formula  system  method  remark  Hf 4f7/2 BE shift from the substrate signal [eV]
bare monoclinic HfO2(-111)  surface Hf atom (bonded to 6 O, and to O of the adsorbate; 0.8 Å below the adsorbate-free surface's top heavy atom; one of 2 alike) beside reacted H2O2 (split into HO2 (on Hf) and H (on O)), coverage 0.76 per nm²  PBEsol ΔSCF on r²SCAN+rVV10 geometries  its lab check passed, but had no case like this; other products may be lower; less sure for a transition metal in a compound  -0.05